We ran r2SCAN+rVV10 on Lu2SnO4 in R-3 and found that its net spin moment is 0.00 μ_B/atom. When BeGa2Te2 in Pnna is calculated with r2SCAN+rVV10, the net spin moment is 0.00 μ_B/atom. When TiNi5Ge in I4mm is calculated with r²SCAN, the net spin moment is 0.00 μ_B/atom. We ran r²SCAN on In2SiO3 in Pnma and found that its net spin moment is 0.00 μ_B/atom. When BaSrZrO4 in P-421m is calculated with r²SCAN, the net spin moment is 0.00 μ_B/atom. When LuCr2Ga4 in I4/mmm is calculated with PBEsol (remark: the magnetic order is undecided), the net spin moment is 0.05 μ_B/atom. We ran r²SCAN on Ba2CuInS4 in P21/c and found that its net spin moment is 0.00 μ_B/atom. When Y2Cu2O5 in I41/amd is calculated with HSE06, the net spin moment is 0.00 μ_B/atom.